Calculated properties

Formula, Space group, Method, Remark, ω_max(Γ) [1/cm]
SrV2O5, Pmmn, r2SCAN+U, without LO-TO splitting, 946